DFT results

SnBF4 (P21/c) by r2SCAN meta-GGA => absorptive part of the interband relative permittivity at 3 eV 2.3, absorptive part of the interband relative permittivity at 5 eV 1.3